DFT results

| Formula | Space group | System | Method | Remark | Result |
|---|---|---|---|---|---|
| Sc2Hg3Sb4 | P-43m, no. 215 | - | r2SCAN meta-GGA | - | cell volume per atom 31.9 Å^3/atom |
| Sr2PtNiO6 | R-3, no. 148 | -1% biaxial strain in the (11-20) plane | r2SCAN meta-GGA | - | lattice constant c 12.97 Å; theoretical density 7.485 g/cm³; ⟨dNN⟩ 2.035 Å; shortest center-to-vertex distance in the O coordination polyhedron 1.916 Å; longest O–neighbour distance in the first coordination sphere 2.021 Å; lattice strain perpendicular to the (11-20) planes 1.004 % |
| Rb2SrSn2Te4 | C2/m, no. 12 | - | r2SCAN meta-GGA | - | formation energy -1.04 eV atom⁻¹ |
| Ti2Ge | I4/mcm | - | HSEsol | - | average DOS within approximately ±0.2 eV of the Fermi level 0.362 states/eV per atom |
| NbV2Ge6 | C222, no. 21 | -0.75% biaxial strain in the (010) plane | r2SCAN meta-GGA | - | longest V–neighbour distance in the first coordination sphere 2.825 Å; lattice strain perpendicular to the (010) planes 0.360 % |
| CSe2 | P42/mnm, no. 136 | at 2 GPa | DD-RSH-CAM | - | calculated smallest valence-to-conduction band gap at the same k-point 3.137 eV |
| C5H5FAtN | P21/m, no. 11 | - | r2SCAN+D3(BJ) | doubtful | effective mass of electrons 2.06 m₀ |
| Cu2HPSe4 | P1, no. 1 | - | evGW@r2SCAN | - | calculated band-gap energy 1.11 eV |
| Ce2RhGe | P21/m | - | GGA-PBEsol | - | calculated band-gap energy 0.00 eV |
| Ni8SbP2 | C2/m | - | r2SCAN meta-GGA | - | calculated band-gap energy 0.00 eV |
| Li2CaGeSe4 | I-42m | - | PET-OMat-S (machine-learned potential) | - | elastic modulus C44 16.85 GPa; Poisson's ratio (Voigt–Reuss–Hill average) 0.316; speed of sound (longitudinal, polycrystalline) 3.735 km s⁻¹; aggregate shear-wave velocity VS 1.938 km s⁻¹; ΘD (elastic) 225.4 K |
| RuFe3Cd4 | P4/mmm, no. 123 | - | r2SCAN meta-GGA | - | cell volume per atom 16.5 Å^3/atom |